DFT results

[r²SCAN] Sr3LaAl8 (#156): unscreened intraband plasma energy = 3.75 eV, smallest principal value of unscreened ħω_p = 3.64 eV, lowest plasmon frequency = 12.55 eV, plasmonic figure of merit −ε′/ε″ at 633 nm = 0.25, solar-weighted absorptance of an optically thick sample = 36 %, luminous transmittance T_lum for a 10 nm thin film = 23 %
[r²SCAN] Nb4V3Mo4 (#12): atomic volume = 15.8 Å³ per atom
[r²SCAN] Ca2AuGeSi2 (#69): unscreened intraband plasma energy = 2.07 eV, smallest principal value of unscreened ħω_p = 1.68 eV, lowest plasmon frequency = 13.49 eV, solar-weighted absorptance of an optically thick sample = 56 %, luminous transmittance T_lum for a 10 nm thin film = 22 %, hyperbolic window width = 0.00 eV
[r²SCAN] Na2PaUS6 (P21/c): atomic volume = 24.5 Å³ per atom
[r²SCAN] La2NiIr3Al4 (#115): real relative permittivity (n² − k²) at 633 nm = 0.97, dielectric loss factor ε″ at 633 nm wavelength = 18
[r²SCAN] LaCoZn (C2/m): average Bader volume of La = 24.1 Å3, average Bader volume of Co = 17.1 Å3, average Bader volume of Zn = 21.0 Å3
[r²SCAN] HfNbMoIr (F-43m): density of states at the Fermi energy including spin-orbit interaction = 0.24 per eV per atom
[r²SCAN] Y2ZnIn3 (#194): average Bader volume of Y = 18.0 Å3, average Bader volume of Zn = 20.7 Å3, average Bader volume of In = 29.1 Å3
[r²SCAN] Na5US5 (#12): maximum spin moment within an atomic sphere = 1.21 μ_B
[r2SCAN+U] Pu4PI5 (C2/m): maximum spin moment within an atomic sphere = 5.35 μ_B
[r²SCAN] PdPtAu (#12): worst-axis ρ_0λ = 15.9 ×10⁻¹⁶ Ω m²
[r²SCAN] La2CoNi2 (#71): first-neighbor distance r(Ni–Ni) = 2.43 angstrom, first-neighbor distance r(Co–Ni) = 2.44 angstrom, first-neighbor distance r(La–Ni) = 3.02 angstrom
[r²SCAN] NiIr3 (#123): d ln M/d ln V = 24.2, hydrostatic bulk modulus = 318 GPa
[r2SCAN+U shifted to the HSE06 gap] YVF7 (#14): direct absorption edge (α = 1 μm⁻¹) = 5.65 eV, calculated absorption edge offset above E_g = 2.30 eV, direct absorption edge (α = 10 μm⁻¹) = 5.79 eV, direct absorption coefficient at 589 nm = 0.00 per μm, limiting efficiency of a 0.5-micrometre-thick solar cell based on the direct absorption spectrum = 0.6 %
[HSE] PbMnIn2I6 (#146): calculated band gap E_g = 2.69 eV
[r²SCAN] SrHf(AsO4)2 (P-3): ΔH_f = -2.36 eV per atom
[r2SCAN+rVV10] Sr6Bi3O (#36): bulk modulus K = 27 GPa
[r²SCAN] Sc2Hf2Ag (#139): CIE L* = 79, redness (a*) = 1, b* coordinate in CIELAB colour space = 12, C* = 12
[r²SCAN] BaRh5P2 (Immm): DOS at the Fermi level = 0.35 per eV per atom
[HSE] Ba2RhH5 (I4mm): calculated lowest direct bandgap = 0.93 eV, calculated SOC-corrected band gap = 0.81 eV
[r²SCAN] Ni2Rh (Cmcm): plasma frequency = 5.50 eV, rms electron group velocity at E_F = 4.09 ×10⁵ m/s, resistivity–mean free path product (ρλ) = 7.79 ×10⁻¹⁶ Ω m², plasma frequency along the direction where it is lowest = 4.87 eV, maximum plasma frequency = 5.99 eV, product of resistivity and electron mean free path along the most favourable axis = 6.78 ×10⁻¹⁶ Ω m²
[r²SCAN] YPd5Au2 (Pbam): ΔH_f = -0.50 eV per atom
[r²SCAN] CaLa5Mg6 (Cmmm): bulk modulus K = 31 GPa
[r²SCAN] CaPd5Si (P4/mmm): Im ε_inter at ħω = 3 eV = 12, Im ε_inter at ħω = 5 eV = 7.2